First-principles data

When SnAg2RbCl8 [P-1, #2] is calculated with r²SCAN+rVV10, the V/N is 26 Å³ per atom.

When AcLi2KI6 [R3, #146] is calculated with r²SCAN+rVV10, the V/N is 39 Å³ per atom.